Simulation summary

[transition-state theory on ωB97M-V//r2SCAN+rVV10] hydroxylated monoclinic ZrO2(-111), with 4.5 bridging OH per nm², carrying the product of O-H* + MoCp2H2 → O-MoH2(C5H5)* + CpH, reaction MoH2(C5H5)* + H2 → MoH3* + CpH, 1.33 nm² cell, gas at 10 Pa (remark: not checked against measurements): −k_B d ln k_des/d(1/T) of the gaseous product at 250 °C = 1.18 eV, log10 of the desorption rate constant of the gaseous product in s⁻¹ at 250 °C = 6.6
[transition-state theory on optB88-vdW//r2SCAN+rVV10] amorphous HfO2 film surface with an areal OH density of 6.7/nm², reaction O-H* + MoO2Cl2 → O-MoO2Cl* + HCl at a full inhibitor layer of bis(dimethylamino)dimethylsilane (bound by SiMe2(NMe2)2 + H* → SiC4H12N* + C2H7N; 1.7 per nm²), less one molecule per cell,, supercell area 1.19 nm², p_gas = 10 Pa (remark: not checked against measurements; one patch of a glass that a learned potential made; with estimated vibrations): −k_B d ln k_des/d(1/T) of the gaseous product at 400 °C = 0.49 eV, log10 of the desorption rate constant of the gaseous product in s⁻¹ at 400 °C = 12.0
[transition-state theory on r2SCAN+rVV10] bare TaN(100) (cubic, distorted), reaction C2H3O2* + H2 → AcOH + H* at a full inhibitor layer of acetic acid (bound by AcOH → C2H3O2* + ½ H2; 5.2 per nm²), supercell area 1.54 nm², p_gas = 10 Pa (remark: this method missed its lab check on layers' densities and losses; a structure isn't fully relaxed; the ideal slab's distortion is peculiar to this cell): −k_B d ln k_des/d(1/T) of the gaseous product at 250 °C = 1.81 eV, log10 of the frequency factor for desorption of the gaseous product in s⁻¹ at 250 °C = 18.1, log10 of the desorption rate constant of the gaseous product in s⁻¹ at 250 °C = 0.7
[transition-state theory on rev-vdW-DF2//r2SCAN+rVV10] wurtzite CoO(0001) with 5.7 bridging OH per nm² (a model of cobalt's native oxide), reaction Mo(cht)(CO)3 → C10H7MoO3* + H* (by C-H scission, and then H2O leaves to the gas, taking the surface's OH with it; Mo(cht)(CO)3 = tricarbonyl(cycloheptatriene)molybdenum), 1.40 nm² cell, gas at 10 Pa (remark: not checked against measurements; this method nearly closes the oxide's gap): −k_B d ln k_des/d(1/T) of the gaseous product at 250 °C = 0.69 eV, log10 of the desorption rate constant of the gaseous product in s⁻¹ at 250 °C = 9.7
[transition-state theory on optB88-vdW//r2SCAN+rVV10] bare (001) face of TiSi2 in the C54 structure (Strukturbericht notation), reaction C4H10O3P* + H2 → BuPO3H2 + H* at a full inhibitor layer of butylphosphonic acid (bound by BuPO3H2 → PC4H10O3* + H*; 3.8 per nm²), supercell area 1.57 nm², p_gas = 10 Pa (remark: r2SCAN+rVV10 missed its lab check on layers' densities and losses; may be too slow, as its settled product isn't used; the slab has a lower form): −k_B d ln k_des/d(1/T) of the gaseous product at 250 °C = 3.23 eV, log10 of the desorption rate constant of the gaseous product in s⁻¹ at 250 °C = -10.7
[transition-state theory on rev-vdW-DF2//r2SCAN+rVV10] amorphous SiO2 film surface with an areal OH density of 4.1/nm², reaction C2F3O2* + H2O → CF3COOH + OH* at a full inhibitor layer of CF3COOH (bound by CF3COOH + OH* → C2O2F3* + H2O; 3.4 per nm²), supercell area 1.45 nm², p_gas = 10 Pa (remark: r2SCAN+rVV10 missed its lab check on layers' densities and losses; one patch of a glass that a learned potential made; the slab has a lower form; with estimated vibrations): −k_B d ln k_des/d(1/T) of the gaseous product at 250 °C = 0.60 eV, log10 of the desorption rate constant of the gaseous product in s⁻¹ at 250 °C = 11.5
[transition-state theory on HSE06-D3(BJ)//r2SCAN+rVV10] GaN(0001) with 75% of the surface Ga atoms bearing OH and 25% bearing H2O, reaction O-H* + MoO2Cl2 → O-MoO2Cl* + HCl, supercell area 1.05 nm², p_gas = 10 Pa (remark: not checked against measurements; other bonds change too; the polar slab has an unscreened field; the slab has a lower form): −k_B d ln k_des/d(1/T) of the gaseous product at 250 °C = 0.34 eV, log10 of the desorption rate constant of the gaseous product in s⁻¹ at 250 °C = 12.3
[transition-state theory on optB88-vdW//r2SCAN+rVV10] bare Pt(111) surface, reaction C6H15O3Si* + H2 → Si(nPr)(OMe)3 + H* at a full inhibitor layer of trimethoxy(propyl)silane (bound by Si(nPr)(OMe)3 → SiC6H15O3* + ½ H2; 1.8 per nm²), supercell area 1.67 nm², p_gas = 10 Pa (remark: r2SCAN+rVV10 missed its lab check on layers' densities and losses): −k_B d ln k_des/d(1/T) of the gaseous product at 250 °C = 1.35 eV, log10 of the desorption rate constant of the gaseous product in s⁻¹ at 250 °C = 5.6